Simulation summary

Task: estimate the PET-OMAD-S (machine-learned potential) result for Co2HfSi2 (I4/mmm, tetragonal) (under uniaxial strain of +2.4% in the [001] direction).
Answer: mean atomic volume 13.1 Å^3/atom